Computed values

Br8K3NiRb3 in R-3m by r²SCAN+U+rVV10 -> effective DOS Nv (T = 300 K) 8.1e+20 cm^-3, separation of the two highest valence bands in the VBM spin channel 0.00 eV, separation of the valence-band edges of the two spin channels 0.12 eV
F6NiPt in P-31c by r²SCAN+U -> effective DOS Nv (T = 300 K) 4.2e+20 cm^-3, separation of the two highest valence bands in the VBM spin channel 0.00 eV, separation of the valence-band edges of the two spin channels 0.09 eV
C4Co3O12Pb in R32 by r²SCAN+U -> effective DOS Nv (T = 300 K) 1.3e+20 cm^-3, separation of the two highest valence bands in the VBM spin channel 0.10 eV, separation of the valence-band edges of the two spin channels 0.11 eV
Cl8CuKPu2 in P-1 by r²SCAN+rVV10 -> effective DOS Nv (T = 300 K) 7.6e+20 cm^-3, separation of the two highest valence bands in the VBM spin channel 0.00 eV, separation of the valence-band edges of the two spin channels 0.13 eV
Br8InPb2Pu in P2/m by r²SCAN+rVV10 -> effective DOS Nv (T = 300 K) 2.5e+19 cm^-3, separation of the two highest valence bands in the VBM spin channel 0.07 eV, separation of the valence-band edges of the two spin channels 0.19 eV
Bi2CeNpO8 in P-1 by DFT-r2SCAN -> effective DOS Nv (T = 300 K) 1.3e+20 cm^-3, separation of the two highest valence bands in the VBM spin channel 0.11 eV, separation of the valence-band edges of the two spin channels 0.04 eV
Rb2TlUCl8 in P2/m by r²SCAN+U -> effective DOS Nv (T = 300 K) 2.1e+20 cm^-3, separation of the two highest valence bands in the VBM spin channel 0.57 eV, separation of the valence-band edges of the two spin channels 0.00 eV
Sr2LuCrO6 in C2/m by r²SCAN+U -> effective DOS Nv (T = 300 K) 2.5e+20 cm^-3, separation of the two highest valence bands in the VBM spin channel 0.47 eV, separation of the valence-band edges of the two spin channels 0.35 eV
C14H30CuN8O2S2 in P-1 by r²SCAN+rVV10 -> effective DOS Nv (T = 300 K) 1.9e+20 cm^-3, separation of the two highest valence bands in the VBM spin channel 0.65 eV, separation of the valence-band edges of the two spin channels 0.51 eV
C6Cs2MnN6Na in P21/c by DFT-r2SCAN -> effective DOS Nv (T = 300 K) 2.7e+20 cm^-3, separation of the two highest valence bands in the VBM spin channel 0.00 eV, separation of the valence-band edges of the two spin channels 1.13 eV
K2PuS6Y2 in C2/m by r²SCAN+rVV10 -> effective DOS Nv (T = 300 K) 3.5e+19 cm^-3, separation of the two highest valence bands in the VBM spin channel 0.38 eV, separation of the valence-band edges of the two spin channels 0.63 eV
F2OV in P1 by r²SCAN+U -> effective DOS Nv (T = 300 K) 4.5e+20 cm^-3, separation of the two highest valence bands in the VBM spin channel 0.03 eV, separation of the valence-band edges of the two spin channels 1.60 eV
La3O12Ti4 in Pnma by r²SCAN+U -> effective DOS Nv (T = 300 K) 2.5e+20 cm^-3, separation of the two highest valence bands in the VBM spin channel 0.00 eV
Cs2Pd4S17U6 in P4/mnc by DFT-r2SCAN -> effective DOS Nv (T = 300 K) 5.4e+19 cm^-3, separation of the two highest valence bands in the VBM spin channel 0.00 eV, separation of the valence-band edges of the two spin channels 0.85 eV
CaF6Hg in R-3 by DFT-r2SCAN -> effective DOS Nv (T = 300 K) 1.2e+21 cm^-3, separation of the two highest valence bands in the VBM spin channel 0.00 eV, separation of the valence-band edges of the two spin channels 0.65 eV
Cl8CoFe2K in P1 by r²SCAN+U+rVV10 -> effective DOS Nv (T = 300 K) 5.7e+20 cm^-3, separation of the two highest valence bands in the VBM spin channel 1.23 eV, separation of the valence-band edges of the two spin channels 0.96 eV
Cl6KTlU in P-31c by r²SCAN+U -> effective DOS Nv (T = 300 K) 3.5e+20 cm^-3, separation of the two highest valence bands in the VBM spin channel 0.00 eV, separation of the valence-band edges of the two spin channels 0.90 eV
KMgMoF6 in Imma by r²SCAN+U -> effective DOS Nv (T = 300 K) 2.6e+20 cm^-3, separation of the two highest valence bands in the VBM spin channel 0.23 eV, separation of the valence-band edges of the two spin channels 2.85 eV
AgPuO3 in Pnma by DFT-r2SCAN -> effective DOS Nv (T = 300 K) 1.4e+20 cm^-3, separation of the two highest valence bands in the VBM spin channel 0.00 eV, separation of the valence-band edges of the two spin channels 0.63 eV
Cl6LiNpSn in P-31c by r²SCAN+rVV10 -> effective DOS Nv (T = 300 K) 7.8e+20 cm^-3, separation of the two highest valence bands in the VBM spin channel 0.00 eV, separation of the valence-band edges of the two spin channels 1.35 eV
Ba2Cu2P2Te2O13 in C2/c by DFT-r2SCAN -> effective DOS Nv (T = 300 K) 4.9e+20 cm^-3, separation of the two highest valence bands in the VBM spin channel 0.00 eV, separation of the valence-band edges of the two spin channels 0.06 eV
CsO2 in C2/m by DFT-r2SCAN -> effective DOS Nv (T = 300 K) 2.1e+20 cm^-3, separation of the valence-band edges of the two spin channels 0.57 eV
Ag3NiF6 in P21/c by r²SCAN+U -> effective DOS Nv (T = 300 K) 2.8e+21 cm^-3, separation of the two highest valence bands in the VBM spin channel 0.00 eV, separation of the valence-band edges of the two spin channels 0.01 eV
NaNi3O6 in C2/m by r²SCAN+U -> effective DOS Nv (T = 300 K) 1.8e+21 cm^-3, separation of the two highest valence bands in the VBM spin channel 0.96 eV, separation of the valence-band edges of the two spin channels 0.87 eV